{"compound": "Si vacancy with added 4 H near the interface of SiO2 on 4H-SiC(11-20)", "system": "4H-SiC side, 2.3 Å from interface no. 1", "method": "r²SCAN", "remark": "one site in one model; the defect moves or rebonds away from this site; its rebonding leaves an atom further out short of a bond; not checked against measurements", "passivation reaction energy E_r w.r.t. H2 molecules, with the Fermi energy at the centre of the 4H-SiC band gap (negative values exothermic) [eV]": -5.53}